At the transition-state theory on PBEsol level, a single Fe adatom at an A step (with a square microfacet) of Pd(111) (remark: the same calculation in r2SCAN+rVV10 missed its lab check on barriers; the adatom is metastable, as it's lower once it enters or rearranges the surface; the prefactor is assumed, and may be tenfold off) shows a rate per path of descending the step by exchange (25 °C) of 3.6e+10 s⁻¹ and a rate per path of descending the step by exchange (100 °C) of 8.9e+10 s⁻¹.